Calculated properties

| Compound | Space group | System | Functional | Remark | Formation energy [eV] |
|---|---|---|---|---|---|
| CaMg8Cu4 | C2/m, No. 12 | neutral vacant copper site, 26-atom cell, from the pure elements | DFT (PBEsol) | - | 1.07 |
| Sc14HfTi | Amm2, No. 38 | neutral vacant scandium site (site 1 of 7), 32-atom cell, from the pure elements | r2SCAN+SOC | - | 1.92 |
| Sr2PtZn3Ga4 | P-4m2, No. 115 | neutral antisite platinum on the zinc sublattice (5-fold site), 30-atom cell, from the pure elements | r2SCAN+SOC | doubtful: it includes the strain energy of another functional's geometry | -1.47 |
| Mg3Y3PdGa2 | P31m, No. 157 | neutral yttrium self-interstitial, 27-atom cell, from the pure elements | DFT (PBEsol) | doubtful: a label or description may not fit the structure that was computed | 2.78 |
| Ta3VN4 | P-6m2, No. 187 | neutral antisite vanadium on the tantalum sublattice (site 2 of 2), 32-atom cell, from the pure elements | hybrid DFT (HSE06) | doubtful: it includes the strain energy of another functional's geometry | 0.18 |
| MgCuAs | P3m1 | neutral As vacancy (next to 6 Cu and 1 Mg), 54-atom cell, from the pure elements | hybrid DFT (HSE06) | doubtful: it includes the strain energy of another functional's geometry | 2.34 |
| Al2SnO5 | Cmcm, No. 63 | neutral vacant oxygen site (next to 2 Al and 1 Sn), 48-atom cell, from the pure elements | SevenNet-0 (machine-learned potential) | - | 3.79 |
| Fe7Ni | R-3m, No. 166 | neutral vacant nickel site, 32-atom cell, Fe-rich | DFT (PBEsol) | - | 2.33 |
| Y2PdAuAl4 | Amm2 | neutral Y-on-Pd antisite, 32-atom cell, from the pure elements | MS-PBEl | doubtful: it includes the strain energy of another functional's geometry | 4.58 |
| Ba2Pt6SnGe | C2/m, No. 12 | neutral antisite germanium on the platinum sublattice (site 2 of 2), 30-atom cell, from the pure elements | optB88-vdW | doubtful: it includes the strain energy of another functional's geometry | 0.97 |
| Sc4AgCu2Zn | R-3m, No. 166 | neutral vacant zinc site, 32-atom cell, from the pure elements | DFT (PBEsol) | - | 1.43 |
| Zr3WN6 | Cmc21, No. 36 | neutral vacant nitrogen site (site 3 of 4), 40-atom cell, from the pure elements | optB88-vdW | doubtful: it includes the strain energy of another functional's geometry | 2.77 |
| CuCd2GaTe4 | I-42m, No. 121 | neutral vacant cadmium site, 32-atom cell, from the pure elements | PET-OMat-S+D3(BJ) (machine-learned potential) | - | 1.44 |
| Ca3Cu2Zn2P4 | P-3m1 | neutral Zn-on-Ca antisite (next to 6 Cu and 6 P), 33-atom cell, from the pure elements | vdW-DF3-opt2 | doubtful: it includes the strain energy of another functional's geometry | 3.46 |
| Mg4ZrNb3N8 | R-3m, No. 166 | neutral vacant magnesium site (site 1 of 2), 32-atom cell, from the pure elements | hybrid DFT (HSE06) | doubtful: it includes the strain energy of another functional's geometry | 2.78 |
| TeAs2 | P-3m1 | neutral Te vacancy (6-fold site), 63-atom cell, Te-rich | HSE06+D3(BJ) | doubtful: it includes the strain energy of another functional's geometry | 1.67 |
| HfRhNiSn | F-43m, No. 216 | neutral antisite hafnium on the nickel sublattice, 32-atom cell, from the pure elements | rMS-RPBEl | doubtful: it includes the strain energy of another functional's geometry | 1.08 |
| ScHfN2 | R-3m, No. 166 | neutral vacant hafnium site, 28-atom cell, from the pure elements | DFT-LDA | doubtful: it includes the strain energy of another functional's geometry | 4.75 |
| MgCdZn2O4 | I-4, No. 82 | neutral vacant magnesium site, 32-atom cell, from the pure elements | DFT (r2SCAN) | - | 8.42 |
| Ca3InN3 | P63/m, No. 176 | neutral hydrogen in an interstitial position, 28-atom cell, from the pure elements | PBEsol+D3(BJ) | doubtful: it includes the strain energy of another functional's geometry | -0.46 |
| CaRuIrSi2 | I-4m2, No. 119 | neutral vacant calcium site, 25-atom cell, from the pure elements | DFT (r2SCAN) | - | 3.76 |
| CsNaPtAs2 | C2/c | neutral Na vacancy, 30-atom cell, from the pure elements | r2SCAN+D3(BJ)-ATM | doubtful: it includes the strain energy of another functional's geometry | 1.55 |
| TiCo2NiSi5 | P3m1, No. 156 | neutral vacant nickel site, 36-atom cell, from the pure elements | r2SCAN-L | doubtful: it includes the strain energy of another functional's geometry | 2.54 |
| Mg2NiAu4 | I4/mmm, No. 139 | neutral vacant nickel site, 28-atom cell, from the pure elements | hybrid DFT (HSE06) | doubtful: it includes the strain energy of another functional's geometry | 1.07 |
| MnFe6Ga6 | Immm, No. 71 | neutral vacant gallium site (6-fold site), 26-atom cell, from the pure elements | hybrid DFT (HSE06) | doubtful: it includes the strain energy of another functional's geometry | 3.16 |
| Ru5Si3 | P63/mcm | neutral Ru vacancy (14-fold site), 32-atom cell, Ru-rich | hybrid DFT (HSE06) | doubtful: it includes the strain energy of another functional's geometry | 0.34 |
| Sr2AgGa | P21/m, No. 11 | neutral vacant strontium site (next to 4 Ag and 3 Ga), 32-atom cell, from the pure elements | SG4 | doubtful: it includes the strain energy of another functional's geometry | 2.10 |
| Co2PtTe4 | Fd-3m, No. 227 | neutral tellurium self-interstitial, 28-atom cell, from the pure elements | PET-OMat-S (machine-learned potential) | - | 2.36 |
| Fe2RhAu | P4/mmm, No. 123 | neutral vacant gold site, 32-atom cell, from the pure elements | hybrid DFT (HSE06) | doubtful: it includes the strain energy of another functional's geometry | 1.62 |
| Nb2CrMn | Fm-3m, No. 225 | neutral antisite niobium on the chromium sublattice, 32-atom cell, from the pure elements | SOGGA11 | doubtful: it includes the strain energy of another functional's geometry | 0.53 |
| CoPd6Zn | P4/mmm | neutral Pd-on-Co antisite, 32-atom cell, from the pure elements | DFT (r2SCAN) | - | -0.17 |
| Zn8S5SeTe2 | P3m1, No. 156 | neutral antisite selenium on the sulfur sublattice (site 2 of 5), 48-atom cell, from the pure elements | hybrid DFT (HSE06) | doubtful: it includes the strain energy of another functional's geometry | 0.21 |